Relaxed structures from a DFT study of SiH3SiH2 adsorbed on Si-terminated NbSi2(10-12) precovered with 16.9 Nb per nm²

They can include metastable forms and reference structures, such as a clean host or a free molecule. Learned potentials proposed many of the starting structures, and made any amorphous part.

A slab (H5Nb53Si62), relaxed in rev-vdW-DF2 with the first 45 atoms held:
120
Lattice="14.3393 0 0 -4.658 10.7008 0 0 0 27.5" pbc="T T F"
Si 10.837 1.617 6
Si 6.56 2.243 6.037
Si -0.275 5.184 6
Si 9.787 5.81 6.037
Si 2.952 8.751 6
Si -1.325 9.377 6.037
Si 13.782 0.504 6.487
Si 2.67 4.071 6.487
Si 5.897 7.638 6.487
Nb 8.364 0.541 6.881
Si 4.105 1.081 6.863
Nb 11.592 4.108 6.881
Si 7.332 4.648 6.863
Nb 0.479 7.674 6.881
Si 10.559 8.215 6.863
Nb 0.284 2.986 7.313
Nb 3.511 6.553 7.313
Nb 6.738 10.12 7.313
Nb 1.702 0.082 7.744
Nb 4.929 3.648 7.744
Nb 8.156 7.215 7.744
Si 9.119 3.031 7.763
Si -1.993 6.598 7.763
Si 1.234 10.165 7.763
Si 12.238 1.901 8.138
Si 1.126 5.468 8.138
Si 4.353 9.035 8.138
Si 6.803 2.023 8.588
Si 2.526 2.649 8.626
Si 10.03 5.59 8.588
Si 5.753 6.216 8.626
Si -1.082 9.157 8.588
Si 8.981 9.783 8.626
Si 9.748 0.911 9.076
Si -1.364 4.478 9.076
Si 1.863 8.045 9.076
Nb 4.331 0.947 9.47
Si 0.071 1.487 9.451
Nb 7.558 4.514 9.47
Si 3.298 5.054 9.451
Nb 10.785 8.081 9.47
Si 6.525 8.621 9.451
Nb 10.589 3.393 9.901
Nb -0.523 6.96 9.901
Nb 2.704 10.526 9.901
Nb 12.013 0.467 10.347
Si -2.803 10.552 10.341
Si 5.085 3.432 10.357
Nb 0.899 4.031 10.363
Si 8.324 6.988 10.376
Nb 4.117 7.607 10.352
Si 8.191 2.319 10.716
Si 11.404 5.876 10.721
Si 0.306 9.434 10.696
Si 2.794 2.429 11.214
Si 12.848 3 11.173
Si 6.002 5.984 11.233
Si 1.751 6.561 11.189
Si 9.215 9.535 11.186
Si 4.966 10.16 11.165
Si 5.718 1.261 11.635
Si 8.93 4.839 11.675
Si -2.183 8.383 11.684
Si 10.331 1.875 11.99
Si -0.8 5.48 12.009
Si 2.434 9.063 12.013
Nb 0.332 1.364 12.076
Nb 6.762 8.474 12.085
Nb 3.572 4.925 12.159
Nb 3.357 0.173 12.445
Nb 6.588 3.727 12.46
Nb 9.809 7.312 12.511
Nb 7.998 0.815 12.792
Nb 11.212 4.356 12.796
Nb 0.089 7.966 12.801
Si 4.332 7.524 12.947
Si 12.122 0.162 13.033
Si 1.046 3.861 12.985
Si -4.002 9.882 13.37
Si 3.769 2.698 13.557
Si 6.849 6.33 13.633
Si 12.924 2.762 13.715
Si 1.808 6.408 13.737
Si 5.16 10.117 13.796
Nb 5.723 1.21 14.314
Nb 8.887 4.946 14.41
Nb -2.235 8.366 14.44
Nb 10.486 1.894 14.538
Nb -0.582 5.468 14.527
Nb 2.565 9.025 14.544
Si 7.814 2.649 14.628
Si 11.178 6.058 14.643
Nb 8.383 8.409 14.654
Si -0.126 9.752 14.653
Nb 2.278 0.749 14.885
Nb 5.5 4.196 14.976
Nb 13.567 0.614 15.09
Nb 2.394 4.313 15.124
Nb 3.824 6.448 15.239
Nb 5.656 8.19 15.225
Nb 0.29 2.925 15.569
Nb 0.598 7.611 15.926
Nb 8.309 0.462 15.978
Nb 11.798 3.85 16.031
Nb 6.671 10.379 16.031
Nb 4.013 2.047 16.33
Nb 7.259 6.021 16.314
Nb 9.157 3.39 16.735
Nb 9.829 6.727 16.689
H 5.997 4.531 16.803
Nb -1.792 6.651 16.833
Nb -1.513 9.478 16.837
Nb 1.191 10.326 16.793
Nb 6.478 2.525 16.967
H -0.981 3.226 17.03
H 10.92 3.253 17.687
H 8.195 6.734 17.937
Si 10.899 5.037 18.289
Si 8.509 5.044 18.584
H 8.216 5.519 19.976

A slab (H5Nb53Si62), relaxed in rev-vdW-DF2 with the first 45 atoms held:
120
Lattice="14.3393 0 0 -4.658 10.7008 0 0 0 27.5" pbc="T T F"
Si 10.837 1.617 6
Si 6.56 2.243 6.037
Si -0.275 5.184 6
Si 9.787 5.81 6.037
Si 2.952 8.751 6
Si -1.325 9.377 6.037
Si 13.782 0.504 6.487
Si 2.67 4.071 6.487
Si 5.897 7.638 6.487
Nb 8.364 0.541 6.881
Si 4.105 1.081 6.863
Nb 11.592 4.108 6.881
Si 7.332 4.648 6.863
Nb 0.479 7.674 6.881
Si 10.559 8.215 6.863
Nb 0.284 2.986 7.313
Nb 3.511 6.553 7.313
Nb 6.738 10.12 7.313
Nb 1.702 0.082 7.744
Nb 4.929 3.648 7.744
Nb 8.156 7.215 7.744
Si 9.119 3.031 7.763
Si -1.993 6.598 7.763
Si 1.234 10.165 7.763
Si 12.238 1.901 8.138
Si 1.126 5.468 8.138
Si 4.353 9.035 8.138
Si 6.803 2.023 8.588
Si 2.526 2.649 8.626
Si 10.03 5.59 8.588
Si 5.753 6.216 8.626
Si -1.082 9.157 8.588
Si 8.981 9.783 8.626
Si 9.748 0.911 9.076
Si -1.364 4.478 9.076
Si 1.863 8.045 9.076
Nb 4.331 0.947 9.47
Si 0.071 1.487 9.451
Nb 7.558 4.514 9.47
Si 3.298 5.054 9.451
Nb 10.785 8.081 9.47
Si 6.525 8.621 9.451
Nb 10.589 3.393 9.901
Nb -0.523 6.96 9.901
Nb 2.704 10.526 9.901
Nb 12.009 0.48 10.348
Si -2.816 10.563 10.347
Si 5.076 3.435 10.361
Nb 0.894 4.04 10.371
Si 8.299 6.991 10.351
Nb 4.124 7.603 10.369
Si 8.204 2.303 10.705
Si 11.42 5.877 10.698
Si 0.324 9.434 10.681
Si 2.774 2.421 11.204
Si 12.837 3.018 11.202
Si 5.999 5.97 11.232
Si 1.737 6.577 11.204
Si 9.217 9.541 11.186
Si 4.976 10.148 11.187
Si 5.745 1.265 11.614
Si 8.951 4.823 11.632
Si -2.171 8.396 11.63
Si 10.333 1.933 12.046
Si -0.795 5.529 12.049
Si 2.452 9.07 12.039
Nb 0.292 1.35 12.098
Nb 3.526 4.91 12.141
Nb 6.757 8.472 12.121
Nb 3.385 0.184 12.404
Nb 6.615 3.717 12.455
Nb 9.801 7.295 12.453
Nb 8.026 0.811 12.811
Nb 11.226 4.431 12.815
Nb 0.112 8.018 12.805
Si 12.108 0.316 12.949
Si 0.99 3.866 12.987
Si 4.26 7.451 12.983
Si -4.204 9.808 13.449
Si 3.811 2.701 13.515
Si 7.08 6.316 13.548
Si 12.858 2.822 13.803
Si 1.738 6.401 13.797
Si 5.116 10.006 13.875
Nb 5.74 1.183 14.263
Nb 8.929 4.768 14.314
Nb -2.23 8.368 14.264
Nb 10.458 1.825 14.604
Nb -0.706 5.436 14.591
Nb 2.52 9.027 14.581
Nb 2.154 0.755 14.724
Si 7.762 2.614 14.699
Si 10.937 6.224 14.718
Si -0.216 9.819 14.714
Nb 5.501 4.319 14.877
Nb 8.759 7.991 14.994
Nb 13.452 0.669 15.105
Nb 2.413 4.272 15.088
Nb 5.696 7.893 15.122
Nb 3.657 6.458 15.445
Nb 0.372 2.848 15.523
Nb 0.435 7.662 15.946
Nb 8.322 0.427 15.988
Nb 11.538 4.006 15.968
Nb 6.892 9.97 15.957
Nb 4 1.951 16.232
Nb 7.252 5.651 16.31
Nb -1.875 9.524 16.73
Nb 9.155 3.19 16.799
Nb -1.944 6.811 16.753
Nb 1.121 10.35 16.823
Nb 6.407 2.449 16.938
Nb 9.62 6.108 16.994
Si 9.381 8.873 17.334
H -3.688 9.627 17.922
H 6.397 10.297 17.862
H 9.474 7.581 18.372
Si 7.711 9.944 18.68
H 12.757 0.553 19.281
H 7.111 9.064 19.729
